Calculated properties

With r2SCAN, we obtain for Zn$_2$NiPd in Pmmm, no. 47 (under +1.2% shear between [100] and [001]) an average DOS within approximately ±0.2 eV of the Fermi level of 0.269 states/eV per atom, a mean Fermi speed of 8.121 10⁵ m/s, a strain energy E$_s$ of 0.331 meV per atom and a shear component of the stress tensor of 0.748 GPa.
Calculations on SbVS4 in P-6m2 with PBE+D3(BJ) yield a volume of 19.2 Å³/atom.
Calculations on TaWRe$_2$Te$_8$ in Pm, no. 6 with r2SCAN+rVV10 yield a volume of 26.3 Å³/atom.
Calculations on Ni$_3$TeO$_6$ in R3, no. 146 (+1% equibiaxial strain in (0001)) with PBEsol yield a strain perpendicular to the (0001) plane of -1.079 %.
With rigid-ion Morse (force field), we obtain for SnZnO$_3$ in R32, no. 155 ((0001)-plane biaxial strain: +2%, cell clamped out of plane) a strain energy E$_s$ of 9.909 meV per atom and an average in-plane stress (tensile positive) of 6.712 GPa.
Calculations on InNaO$_2$ in R$\bar{3}$m, no. 166 with PET-MAD-S 1.6+D3(BJ) (machine-learned potential) yield a volume of 12.1 Å³/atom.
Calculations on AuIn4 in C2/m (+1.6% uniaxial strain along [010], other dimensions held) with PBEsol yield an average DOS within approximately ±0.2 eV of the Fermi level of 0.409 states/eV per atom, a strain energy E$_s$ of 1.335 meV per atom and a uniaxial tensile stress (negative in compression) of 0.934 GPa.
Calculations on GaBNP in P$\bar{6}$m2, no. 187 (-1.2% equibiaxial strain in (0001)) with RPBE+D3 yield a strain energy E$_s$ of 8.631 meV per atom and an average in-plane stress (tensile positive) of -7.355 GPa.